DFT results

With DFT-r2SCAN, we obtain for SrYAuSe2S in Pm (remark: doubtful: the cell and its end members may not have kept one structure) a ΔH_mix relative to SrYAuSe3 (P21/m) and SrYAuS3 (P21/m) of 18.13 meV atom⁻¹.